Calculated properties

Compound  Space group  Case  Functional  Ionization potential (IP) [eV]
CsGaS2-mC16  C2/c  (001) surface, 11.0 Å film  PBEsol+D3  5.0